the aqueous half-reaction [MoOCl(OH)3(H2O)]⁻ + H⁺ + e⁻ ⇌ [MoCl(OH)4(H2O)]⁻ | r2SCAN-D4/SMD//B3LYP-D4 with 12 explicit outer waters (remark: the method's mean absolute error on like measurements is 0.30 V) | standard reduction potential vs SHE: -0.44 V
Cr/InSe monolayer with one upper-face Se monovacancy (one Cr atom, no substrate) | HSE06+rVV10 on r2SCAN+rVV10 geometries (remark: the same calculation in r2SCAN+rVV10 missed its lab check) | binding energy (at its deepest site, against the free atom, positive if bound): 2.18 eV | energy relative to the free atom (at the transition state for passing through): -1.15 eV | energy relative to an adatom on the pristine sheet (at its deepest site): -0.92 eV | energy relative to an adatom on the pristine sheet (at the transition state for passing through): 0.10 eV
the gas-phase oxidative addition RhCl(PF3) + CH4 → RhH(CH3)Cl(PF3) | ωB97X-D3(BJ) | Hirshfeld charge on the Rh in the product: 0.30 e
amorphous InGaZnO4, In atom (bonded to 5 O at 2.11 to 2.21 Å), defect-free, quenched sample 2 | r2SCAN with semicore states (remark: such values missed their lab check, which had only other elements; a learned potential made the glass) | quadrupole coupling C_Q of ¹¹⁵In: 298 MHz
gas-phase ion-pair formation e⁻ + SnMe3(OiPr) → SnMe3⁻ + OiPr⁺ (rearranged) + e⁻ | ωB97M-V//ωB97X-D3(BJ) (remark: not checked against measurements) | thermochemical threshold energy at 0 K: 7.57 eV
methylated a-SiO2 representing SiOCH, with surface densities of 2.8 nm⁻² for Si-CH3 and 1.4 nm⁻² for OH, reaction O-H* + HfCl4 → O-HfCl3* + HCl at a full inhibitor layer of butylphosphonic acid (bound by BuPO3H2 + OH* → PC4H10O3* + H2O; 0.7 per nm²), 1.45 nm² cell | optB88-vdW//r2SCAN+rVV10 (remark: not checked against measurements; one patch of a glass that a learned potential made; the slab may have a lower form) | transition-state energy (relative to the separated reactants): 0.08 eV | activation barrier (from the adsorbed state): 1.73 eV | shift of the transition-state energy by the inhibitor (inhibited less uninhibited surface, each at its best site): 0.47 eV | reaction energy (from the separated reactants to the adsorbed products): -0.24 eV | reaction energy (from the separated reactants to the separated products): 0.12 eV
amorphous Ga-Zn-O with Ga:Zn = 1:5, Ga atom (neighbours O at 1.83, 1.83, 1.99 and 2.21 Å; H at 1.60 Å; nearest metal Zn at 2.91 Å; 1.6 Å from the defect) at an O vacancy holding one H (charge -1; as H on metal; the missing O was bonded to 2 Ga and 1 Zn; nearest metals Ga at 1.7 Å, Zn at 1.8 Å, Ga at 2.5 Å, Zn at 3.1 Å and Zn at 3.3 Å) | LAK ΔSCF on r2SCAN geometries (remark: not checked against measurements; a learned potential made the glass; metals trap two of the electrons, and in HSE06 such forms are almost never as stable as charge +1; without the cell's charged background, about 0.2 eV higher per unit of positive charge) | core-level Ga 2p binding-energy shift (relative to its element's mean in the defect-free film): -0.18 eV
bare tungsten(110), reaction Hf(NMe2)4 → Hf(NMe2)3* + NMe2* (Hf(NMe2)4 = tetrakis(dimethylamido)hafnium) at a full inhibitor layer of iodoethane (bound by EtI → C2H4* + I* + ½ H2; 2.7 per nm²), less one molecule per cell,, 1.48 nm² cell, gas at 10 Pa | transition-state theory on rev-vdW-DF2//r2SCAN+rVV10 (remark: not checked against measurements; from a constrained structure, not a true saddle; the inhibitors move aside, over an unknown barrier; the product can fall back, so it assumes a further step that takes 1 s; the reference layer relaxed to a lower form; with estimated vibrations) | log10 of the net rate per site in s⁻¹, ignoring competing reactions (150 °C): -15.5 | log10 of the net rate per site in s⁻¹, ignoring competing reactions (250 °C): -16.3 | log10 of the net rate per site in s⁻¹, ignoring competing reactions (350 °C): -16.8